Compound & Space group & Method & Result \\
\hline
LaSrAsS & R3m & r²SCAN + SOC & SOC-induced valence-band spin splitting 0.00 meV; conduction-band spin splitting Δ$_{c}$ 0.00 meV; spin-splitting strength α in the conduction band 0.14 eV Å \\
Cs$_{3}$TeO$_{3}$F$_{3}$ & R3 & r²SCAN + SOC & SOC-induced valence-band spin splitting 0.00 meV; conduction-band spin splitting Δ$_{c}$ 0.00 meV \\
KLiZnCl4 & P21/m & r²SCAN + SOC & SOC-induced valence-band spin splitting 0.00 meV; valence-band spin-splitting strength α$_{v}$ 0.00 eV Å; conduction-band spin splitting Δ$_{c}$ 0.00 meV; spin-splitting strength α in the conduction band 0.00 eV Å \\
TcK$_{2}$OCl$_{5}$ & Pnma & r²SCAN + SOC & SOC-induced valence-band spin splitting 0.00 meV; valence-band spin-splitting strength α$_{v}$ 0.00 eV Å; conduction-band spin splitting Δ$_{c}$ 0.00 meV; spin-splitting strength α in the conduction band 0.00 eV Å \\
SnB$_{5}$O$_{7}$F$_{3}$ & Cmc2$_{1}$ & r²SCAN + SOC & SOC-induced valence-band spin splitting 1 meV; conduction-band spin splitting Δ$_{c}$ 27 meV \\
AgGaAt4 & I-4 & r²SCAN + SOC & SOC-induced valence-band spin splitting 5 meV; valence-band spin-splitting strength α$_{v}$ 0.22 eV Å; conduction-band spin splitting Δ$_{c}$ 17 meV; spin-splitting strength α in the conduction band 0.62 eV Å \\
C$_{15}$H$_{16}$N$_{2}$O$_{3}$S & P$\bar{1}$ & r²SCAN + SOC & SOC-induced valence-band spin splitting 0.00 meV; valence-band spin-splitting strength α$_{v}$ 0.00 eV Å; conduction-band spin splitting Δ$_{c}$ 0.00 meV; spin-splitting strength α in the conduction band 0.00 eV Å \\
monoclinic RbTaO3 & C2/m & r²SCAN + SOC & SOC-induced valence-band spin splitting 0.00 meV; valence-band spin-splitting strength α$_{v}$ 0.00 eV Å; conduction-band spin splitting Δ$_{c}$ 0.00 meV; spin-splitting strength α in the conduction band 0.00 eV Å \\
Cs2GeO3 & P21/c & r²SCAN + SOC & SOC-induced valence-band spin splitting 0.00 meV; valence-band spin-splitting strength α$_{v}$ 0.00 eV Å; conduction-band spin splitting Δ$_{c}$ 0.00 meV; spin-splitting strength α in the conduction band 0.00 eV Å \\
C$_{4}$H$_{8}$Br$_{4}$Si & P$\bar{4}$2$_{1}$c & r²SCAN + SOC & SOC-induced valence-band spin splitting 0.00 meV; conduction-band spin splitting Δ$_{c}$ 0.00 meV \\
C$_{8}$H$_{4}$CaO$_{4}$ & P2$_{1}$/c & r²SCAN + SOC & SOC-induced valence-band spin splitting 0.00 meV; valence-band spin-splitting strength α$_{v}$ 0.00 eV Å; conduction-band spin splitting Δ$_{c}$ 0.00 meV; spin-splitting strength α in the conduction band 0.00 eV Å \\
ZnCaSi$_{2}$O$_{6}$ & C2/c & r²SCAN + SOC & SOC-induced valence-band spin splitting 0.00 meV; valence-band spin-splitting strength α$_{v}$ 0.00 eV Å; conduction-band spin splitting Δ$_{c}$ 0.00 meV; spin-splitting strength α in the conduction band 0.00 eV Å \\
RbFrH$_{2}$ & P4/mmm & r²SCAN + SOC & SOC-induced valence-band spin splitting 0.00 meV; valence-band spin-splitting strength α$_{v}$ 0.00 eV Å; conduction-band spin splitting Δ$_{c}$ 0.00 meV; spin-splitting strength α in the conduction band 0.00 eV Å \\
C$_{14}$H$_{14}$Br$_{4}$O$_{5}$ & P$\bar{1}$ & r²SCAN + SOC & SOC-induced valence-band spin splitting 0.00 meV; valence-band spin-splitting strength α$_{v}$ 0.00 eV Å; conduction-band spin splitting Δ$_{c}$ 0.00 meV; spin-splitting strength α in the conduction band 0.00 eV Å \\
Ba$_{2}$Si$_{5}$N$_{8}$ & Pmn2$_{1}$ & r²SCAN + SOC & SOC-induced valence-band spin splitting 1 meV; conduction-band spin splitting Δ$_{c}$ 1 meV \\
YTeAt & Pmmn & r²SCAN + SOC & SOC-induced valence-band spin splitting 0.00 meV; valence-band spin-splitting strength α$_{v}$ 0.00 eV Å; conduction-band spin splitting Δ$_{c}$ 0.00 meV; spin-splitting strength α in the conduction band 0.00 eV Å \\
ZnTiSbP$_{3}$O$_{12}$ & R3c & r²SCAN + SOC & SOC-induced valence-band spin splitting 0.00 meV; conduction-band spin splitting Δ$_{c}$ 2 meV \\
NbCa$_{3}$As$_{3}$O & Pnma & r²SCAN + SOC & SOC-induced valence-band spin splitting 0.00 meV; valence-band spin-splitting strength α$_{v}$ 0.00 eV Å; conduction-band spin splitting Δ$_{c}$ 0.00 meV; spin-splitting strength α in the conduction band 0.00 eV Å \\
In$_{2}$SrAs$_{2}$ & P6$_{3}$/mmc & r²SCAN + SOC & SOC-induced valence-band spin splitting 0.00 meV; valence-band spin-splitting strength α$_{v}$ 0.00 eV Å; conduction-band spin splitting Δ$_{c}$ 0.00 meV; spin-splitting strength α in the conduction band 0.00 eV Å \\
B2 O16 S4 Zn1 & P2$_1$/c & r²SCAN + SOC & SOC-induced valence-band spin splitting 0.00 meV; valence-band spin-splitting strength α$_{v}$ 0.00 eV Å; conduction-band spin splitting Δ$_{c}$ 0.00 meV; spin-splitting strength α in the conduction band 0.00 eV Å \\
SrBaOTe & Cmcm & r²SCAN + SOC & SOC-induced valence-band spin splitting 0.00 meV; valence-band spin-splitting strength α$_{v}$ 0.00 eV Å; conduction-band spin splitting Δ$_{c}$ 0.00 meV; spin-splitting strength α in the conduction band 0.00 eV Å \\
B$_{4}$PoO$_{8}$ & C2/c & r²SCAN + SOC & SOC-induced valence-band spin splitting 0.00 meV; valence-band spin-splitting strength α$_{v}$ 0.00 eV Å; conduction-band spin splitting Δ$_{c}$ 0.00 meV; spin-splitting strength α in the conduction band 0.00 eV Å \\
Na$_{2}$SH$_{2}$Se & Pmc2$_{1}$ & r²SCAN + SOC & SOC-induced valence-band spin splitting 0.00 meV; conduction-band spin splitting Δ$_{c}$ 0.00 meV \\
C$_{14}$H$_{8}$Ag$_{2}$N$_{8}$ & P$\bar{1}$ & r²SCAN + SOC & SOC-induced valence-band spin splitting 0.00 meV; valence-band spin-splitting strength α$_{v}$ 0.00 eV Å; conduction-band spin splitting Δ$_{c}$ 0.00 meV; spin-splitting strength α in the conduction band 0.00 eV Å \\
BST50 & P4/mmm & r²SCAN + SOC & SOC-induced valence-band spin splitting 0.00 meV; valence-band spin-splitting strength α$_{v}$ 0.00 eV Å; conduction-band spin splitting Δ$_{c}$ 0.00 meV; spin-splitting strength α in the conduction band 0.00 eV Å \\
SnBr2 & P63/m & r²SCAN + SOC & SOC-induced valence-band spin splitting 0.00 meV; valence-band spin-splitting strength α$_{v}$ 0.00 eV Å; conduction-band spin splitting Δ$_{c}$ 0.00 meV; spin-splitting strength α in the conduction band 0.00 eV Å \\
Ca3Sn2O7 & Cmcm & r²SCAN + SOC & SOC-induced valence-band spin splitting 0.00 meV; valence-band spin-splitting strength α$_{v}$ 0.00 eV Å; conduction-band spin splitting Δ$_{c}$ 0.00 meV; spin-splitting strength α in the conduction band 0.00 eV Å \\
Be$_{2}$PbCs$_{2}$Se$_{4}$ & C2/m & r²SCAN + SOC & SOC-induced valence-band spin splitting 0.00 meV; valence-band spin-splitting strength α$_{v}$ 0.00 eV Å; conduction-band spin splitting Δ$_{c}$ 0.00 meV; spin-splitting strength α in the conduction band 0.00 eV Å \\
Cs2Cr2UO9(NO3)2 & P-1 & r²SCAN + SOC & SOC-induced valence-band spin splitting 0.00 meV; valence-band spin-splitting strength α$_{v}$ 0.00 eV Å; conduction-band spin splitting Δ$_{c}$ 0.00 meV; spin-splitting strength α in the conduction band 0.00 eV Å \\
Tl2CS3 & C2/c & r²SCAN + SOC & SOC-induced valence-band spin splitting 0.00 meV; valence-band spin-splitting strength α$_{v}$ 0.00 eV Å; conduction-band spin splitting Δ$_{c}$ 0.00 meV; spin-splitting strength α in the conduction band 0.00 eV Å \\
AgAsSe$_{2}$ & P3m1 & r²SCAN + SOC & SOC-induced valence-band spin splitting 210 meV; conduction-band spin splitting Δ$_{c}$ 200 meV \\
C$_{16}$H$_{11}$N$_{2}$OP & P$\bar{1}$ & r²SCAN + SOC & SOC-induced valence-band spin splitting 0.00 meV; valence-band spin-splitting strength α$_{v}$ 0.00 eV Å; conduction-band spin splitting Δ$_{c}$ 0.00 meV; spin-splitting strength α in the conduction band 0.00 eV Å \\